Calculated properties

compound & space group & case & theory & remark & result \\
\hline
tetragonal LaLu3O4Cl4 & I4mm, no. 107 & - & PBE & - & mean distance to the nearest neighbour 2.494 Å; mean distance from Lu to its 4 nearest neighbours 2.198 Å \\
CoAg & P-6m2 & (11-20) surface, 8.1 Å film & PBE & - & mean distance to the nearest neighbour 2.479 Å; distance between the film's outermost nuclei 7.239 Å; shortest distance between two atoms 2.238 Å \\
hexagonal ZnTiO3(0001) surface & - & film thickness 14.1 Å & PBE & - & mean distance to the nearest neighbour 1.907 Å; distance between the film's outermost nuclei 12.13 Å; shortest distance between two atoms 1.865 Å \\
ordered Ga0.5Al0.5P & - & (11-20)-oriented slab, film thickness ~8 Å, {110}-oriented with respect to the parent cubic axes, As in place of the outermost P & PBEsol & - & mean distance to the nearest neighbour 2.354 Å; height between the outermost atoms 6.535 Å; distance from a replaced site to the nearest atom of the rest of the film 2.397 Å \\
Pd(111) surface & - & film thickness 4.5 Å & PBEsol & - & mean distance to the nearest neighbour 2.740 Å; distance between the film's outermost nuclei 2.242 Å; shortest distance between two atoms 2.740 Å \\
monoclinic Ge2BiSbTe5(010) surface & Cm, no. 8 & film thickness 9.2 Å & PBE & - & mean distance to the nearest neighbour 2.819 Å; distance between the film's outermost nuclei 6.442 Å; shortest distance between two atoms 2.731 Å \\
monoclinic ZrO2 & P21/c & (010) surface, 10.4 Å film & LDA & - & mean distance to the nearest neighbour 2.023 Å; distance between the film's outermost nuclei 9.388 Å; shortest distance between two atoms 1.910 Å \\
tetragonal ZnZr2(101) surface & I4/mmm, no. 139 & film thickness 15.8 Å & PBE & - & mean distance to the nearest neighbour 2.916 Å; distance between the film's outermost nuclei 14.30 Å; shortest distance between two atoms 2.875 Å \\
Hg3Li & P63/mmc & (0001) surface, 4.8 Å film & PBE & - & mean distance to the nearest neighbour 3.010 Å; distance between the film's outermost nuclei 2.899 Å; shortest distance between two atoms 3.010 Å \\
orthorhombic CoPtNi(010) surface & Imm2, no. 44 & film thickness 9.1 Å & PBE & - & mean distance to the nearest neighbour 2.522 Å; distance between the film's outermost nuclei 7.268 Å; shortest distance between two atoms 2.483 Å \\
AlN(10-10) surface & - & film thickness 16.3 Å & PBE & - & mean distance to the nearest neighbour 1.866 Å; distance between the film's outermost nuclei 14.35 Å; shortest distance between two atoms 1.775 Å \\
tetragonal FePtGa2(110) surface & P4/mmm, no. 123 & film thickness 4.2 Å & PBEsol & doubtful & mean distance to the nearest neighbour 2.477 Å; distance between the film's outermost nuclei 2.578 Å; shortest distance between two atoms 2.443 Å \\
orthorhombic TiGeSi(110) surface & F222, no. 22 & film thickness 6.3 Å & r2SCAN & - & mean distance to the nearest neighbour 2.457 Å; distance between the film's outermost nuclei 5.958 Å; shortest distance between two atoms 2.406 Å \\
orthorhombic MnFeNi(110) surface & Pmmm, no. 47 & film thickness 4.0 Å & PBEsol & doubtful & mean distance to the nearest neighbour 2.399 Å; distance between the film's outermost nuclei 2.340 Å; shortest distance between two atoms 2.388 Å \\
trigonal IrCuAl3(11-20) surface & P3m1, no. 156 & film thickness 6.3 Å & PBE & - & mean distance to the nearest neighbour 2.489 Å; distance between the film's outermost nuclei 4.301 Å; shortest distance between two atoms 2.425 Å \\
zinc-blende TaC(110) surface & - & film thickness 6.7 Å & LDA & - & mean distance to the nearest neighbour 2.013 Å; distance between the film's outermost nuclei 5.127 Å; shortest distance between two atoms 1.997 Å \\
half-Heusler ScAuSn(110) surface & - & film thickness 9.1 Å & PBEsol & - & mean distance to the nearest neighbour 2.731 Å; distance between the film's outermost nuclei 7.265 Å; shortest distance between two atoms 2.654 Å \\
NiPt & R-3m & (10-10) surface, 5.4 Å film & PBEsol & - & mean distance to the nearest neighbour 2.498 Å; distance between the film's outermost nuclei 4.570 Å; shortest distance between two atoms 2.426 Å \\
HfTaSi & Ima2 & (010) surface, 9.5 Å film & PBEsol & - & mean distance to the nearest neighbour 2.610 Å; distance between the film's outermost nuclei 8.077 Å; shortest distance between two atoms 2.459 Å \\
trigonal Mg3Bi2(11-20) surface & - & film thickness 7.0 Å & PBEsol & - & mean distance to the nearest neighbour 2.931 Å; distance between the film's outermost nuclei 5.103 Å; shortest distance between two atoms 2.901 Å \\
KCrS2 & R-3m & (11-20) surface, 3.6 Å film & PBEsol & - & mean distance to the nearest neighbour 2.492 Å; distance between the film's outermost nuclei 2.584 Å; shortest distance between two atoms 2.264 Å \\
tetragonal NbCrC(100) surface & P4/nmm, no. 129 & film thickness 7.7 Å & PBEsol & - & mean distance to the nearest neighbour 2.003 Å; distance between the film's outermost nuclei 6.229 Å; shortest distance between two atoms 1.901 Å \\
monoclinic ordered TiSi1.5Ge0.5(100) surface & C2, no. 5 & film thickness 4.2 Å & PBE & - & mean distance to the nearest neighbour 2.467 Å; distance between the film's outermost nuclei 2.524 Å; shortest distance between two atoms 2.415 Å \\
rhombohedral ordered AlTe0.5Se0.5 & R3m, no. 160 & two-dimensional (2D) nanosheet, 4-layer stack & PBE+D3(BJ) & - & mean distance to the nearest neighbour 2.549 Å; height between the outermost atoms 30.00 Å; mean spacing of the layers 8.327 Å \\